First-principles data

Calculations on BeGeP₂ [Pmma] with r2SCAN meta-GGA yield a free path beyond which half of the heat is carried at 300 K by the Boltzmann equation in r2SCAN of 152.6 nm, a share of the heat-carrying phonons' scattering that is by four-phonon collisions at 300 K by the Boltzmann equation in r2SCAN of 5.2 % and a rise in the lattice thermal conductivity in r2SCAN at 300 K with one isotope of each element of 10.2 %.
Calculations on ZnCoS₂ [P-4m2] with r2SCAN+rVV10 yield a free path beyond which half of the heat is carried at 300 K by the Boltzmann equation in r2SCAN of 332.5 nm and a share of the heat-carrying phonons' scattering that is by four-phonon collisions at 300 K by the Boltzmann equation in r2SCAN of 20.3 %.
Calculations on RbSr₁₀SnSb₉ [Cc] with r2SCAN+rVV10 yield a free path beyond which half of the heat is carried at 300 K by the Boltzmann equation in r2SCAN of 18.9 nm and a share of the heat-carrying phonons' scattering that is by four-phonon collisions at 300 K by the Boltzmann equation in r2SCAN of 7.0 %.
With r2SCAN meta-GGA, we obtain for Sc₂IrO₆ [P4₂/mnm] a free path beyond which half of the heat is carried at 300 K by the Boltzmann equation in r2SCAN of 66.0 nm, a share of the heat-carrying phonons' scattering that is by four-phonon collisions at 300 K by the Boltzmann equation in r2SCAN of 4.1 % and a ratio of the lattice thermal conductivity to the linear expansion at 300 K in r2SCAN of 3.16 MW/m.
Calculations on GdLu3O6 [Ibca] with r2SCAN meta-GGA yield a free path beyond which half of the heat is carried at 300 K by the Boltzmann equation in r2SCAN of 134.1 nm and a share of the heat-carrying phonons' scattering that is by four-phonon collisions at 300 K by the Boltzmann equation in r2SCAN of 2.6 %.
With r2SCAN+rVV10, we obtain for Ba11InSb2As7 [Iba2] a free path beyond which half of the heat is carried at 300 K by the Boltzmann equation in r2SCAN of 21.7 nm and a share of the heat-carrying phonons' scattering that is by four-phonon collisions at 300 K by the Boltzmann equation in r2SCAN of 14.5 %.
With r2SCAN meta-GGA, we obtain for Li6Hf2Zr5TiNi8In6Pb2 [Cm] a free path beyond which half of the heat is carried at 300 K by the Boltzmann equation in r2SCAN of 26.8 nm and a share of the heat-carrying phonons' scattering that is by four-phonon collisions at 300 K by the Boltzmann equation in r2SCAN of 12.4 %.
With r2SCAN meta-GGA, we obtain for La₃Ga₂AlCr₂O₁₂ [P1] a free path beyond which half of the heat is carried at 300 K by the Boltzmann equation in r2SCAN of 49.6 nm and a share of the heat-carrying phonons' scattering that is by four-phonon collisions at 300 K by the Boltzmann equation in r2SCAN of 7.9 %.
Calculations on TaPtAl [Cmcm] with r2SCAN meta-GGA yield a free path beyond which half of the heat is carried at 300 K by the Boltzmann equation in r2SCAN of 40.6 nm and a share of the heat-carrying phonons' scattering that is by four-phonon collisions at 300 K by the Boltzmann equation in r2SCAN of 13.2 %.
Calculations on La₂WO₆ [Pmn2₁] with r2SCAN meta-GGA yield a free path beyond which half of the heat is carried at 300 K by the Boltzmann equation in r2SCAN of 23.7 nm and a share of the heat-carrying phonons' scattering that is by four-phonon collisions at 300 K by the Boltzmann equation in r2SCAN of 9.1 %.
Calculations on manganese silicon nitride [P4₁2₁2] with r2SCAN meta-GGA yield a free path beyond which half of the heat is carried at 300 K by the Boltzmann equation in r2SCAN of 258.8 nm and a share of the heat-carrying phonons' scattering that is by four-phonon collisions at 300 K by the Boltzmann equation in r2SCAN of 5.5 %.
With r2SCAN meta-GGA, we obtain for La4Ga6O15 [Ima2] a free path beyond which half of the heat is carried at 300 K by the Boltzmann equation in r2SCAN of 13.7 nm and a share of the heat-carrying phonons' scattering that is by four-phonon collisions at 300 K by the Boltzmann equation in r2SCAN of 26.6 %.
With r2SCAN meta-GGA, we obtain for stannite CZGeSe a free path beyond which half of the heat is carried at 300 K by the Boltzmann equation in r2SCAN of 172.7 nm and a share of the heat-carrying phonons' scattering that is by four-phonon collisions at 300 K by the Boltzmann equation in r2SCAN of 14.4 %.
With r2SCAN meta-GGA, we obtain for Ca₂Ge₇O₁₆ [P-4b2] a free path beyond which half of the heat is carried at 300 K by the Boltzmann equation in r2SCAN of 9.8 nm and a share of the heat-carrying phonons' scattering that is by four-phonon collisions at 300 K by the Boltzmann equation in r2SCAN of 14.9 %.
Calculations on AgScV₂Te₄ [R3m] with r2SCAN meta-GGA yield a free path beyond which half of the heat is carried at 300 K by the Boltzmann equation in r2SCAN of 25.6 nm and a share of the heat-carrying phonons' scattering that is by four-phonon collisions at 300 K by the Boltzmann equation in r2SCAN of 16.0 %.